Compound  Symmetry  System  Theory  Remark  Result
Ta3NbSe10  Cm  -  MACE-MPA-0 (machine-learned potential)  without LO-TO splitting  highest-frequency Γ mode without LO–TO splitting 259 1/cm
anatase-type zirconium dioxide  -  -1% isotropic strain within the (001) plane  SevenNet-0 (machine-learned potential)  -  E(ε) − E(0) 2.106 meV/atom; average in-plane stress (σxx + σyy)/2 (tensile > 0) -2.279 GPa